First-principles data

We ran PBE on a film with its surfaces parallel to the (010) planes of CoFe₃ (approximately 8 Å thick, {110} in cubic notation) and found that its magnetic moment is 2.41 μ_B/atom. We ran PBEsol on NbFeO₄ (100) [#65] (thickness t = 6.5 Å) (remark: not the ground state) and found that its magnetic moment is 0.73 μ_B/atom. When AlCuMn₂ (110) [#47] (thickness t = 8.6 Å) is calculated with WC, the magnetic moment is 1.45 μ_B/atom. We ran r2SCAN on a film with its surfaces parallel to the (100) planes of AlMnGe (roughly 10 angstroms thick) and found that its magnetic moment is 0.94 μ_B/atom. We ran PBE on the (110) surface of VFeCoSi [F-43m] (8.0 Å film) (remark: doubtful) and found that its magnetic moment is 0.02 μ_B/atom. We ran PBE on a sheet of TiVS2Se2 and found that its magnetic moment is 0.10 μ_B/atom. We ran WC on RuCo [#123] and found that its magnetic moment is 0.36 μ_B/atom. When the (0001) surface of ilmenite NiTiO3 [R-3] (13.8 Å film) is calculated with PBE, the magnetic moment is 0.40 μ_B/atom.